Compound	Space group	System	Theory	Remark	Result
(22-1)-oriented monoclinic Pb<sub>15</sub>NiS<sub>32</sub> surface	C2	without spin polarization	DFT-r2SCAN	may be polar	surface energy σ 0.29 J/m2
monoclinic Ba<sub>2</sub>NiGe<sub>2</sub>	C2/m	-	a learned potential, on a structure that the potential relaxed and DFT didn't	-	volume of the MLFF-optimized structure without DFT optimization 28.69 Å³ per atom; MLIP formation energy (MLIP-relaxed structure, no DFT relaxation) -0.511 eV per atom; energy relative to competing phases from a machine-learning potential, on a geometry optimized with the potential but not with DFT 84 meV per atom
orthorhombic Nb<sub>3</sub>F<sub>7</sub>	Cmce	-	r2SCAN+rVV10	-	shear modulus μ 23 GPa; Young's modulus (Y) 59 GPa
monoclinic Cu<sub>2</sub>Ta<sub>4</sub>O<sub>11</sub>	C2/c	-	r2SCAN+U	-	calculated VBM–CBM gap 1.99 eV